Compound & Case & Theory & Remark & Conduction band edge of the slab's upper half on the absolute (vacuum) scale [eV] \\
\hline
initially bare amorphous InGaZnO4, after adsorbing 7.7 HBr per nm² & 1.16 nm² cell & HSE06//r2SCAN+rVV10 & a rebuilt layer, which a real surface needn't reach; one patch of a glass that a learned potential made & -5.75 \\